First-principles data

We ran GGA-PBEsol on CaLaAuCd (No. 216) (at the lattice parameters of CaLaAuZn) and found that its calculated Eg is 0.00 eV.

When Sr2CdBi2 (No. 36) (at the lattice parameters of Sr2MgBi2) is calculated with B3LYP, the calculated Eg is 0.82 eV.

When RuRhCo6 (No. 25) ((001) plane strained biaxially by -1%) is calculated with GGA-PBEsol, the calculated Eg is 0.00 eV.

We ran HSE06+D3 on C4O2Se4 (No. 14) and found that its calculated Eg is 3.50 eV.

We ran AM05+SOC on ReMoP2 (No. 194) and found that its calculated Eg is 0.00 eV.

We ran HSE on Fe5Co6In (No. 71) and found that its calculated Eg is 0.00 eV.

We ran evGW0@PBEsol on In7Te10 (No. 155) and found that its calculated Eg is 1.82 eV.

We ran r2SCANh on TlAgCdS2 (No. 13) (at the lattice parameters of KAgCdS2) and found that its calculated Eg is 2.19 eV.

When FeCo3Pd (No. 2) (uniaxially strained by +1.5% along [010]) is calculated with r²SCAN, the calculated Eg is 0.00 eV.

We ran r²SCAN on MoPt2Al4 (No. 166) (at the lattice parameters of CrPt2Al4) and found that its calculated Eg is 0.00 eV.

When KV2S2O (P4/mmm) is calculated with HSE03, the calculated Eg is 0.00 eV.

When MgSc2SnO6 (P-6m2) is calculated with HSE, the calculated Eg is 2.66 eV.

When Na3Ag3As2 (No. 166) is calculated with evGW@r2SCAN, the calculated Eg is 0.59 eV.

We ran HSE on PdCuSn4 (No. 123) (at the lattice parameters of PdAgSn4) and found that its calculated Eg is 0.00 eV.

When Mn4Pd5 (I4/mmm) is calculated with GGA-PBEsol (remark: not the ground state), the calculated Eg is 0.00 eV.

We ran HSE03 on Sn5SSe3Te (I4mm) (-1% uniaxial strain along [001]) (remark: doubtful: the gap is so narrow that the bands may be crossed or inverted) and found that its calculated Eg is 0.07 eV.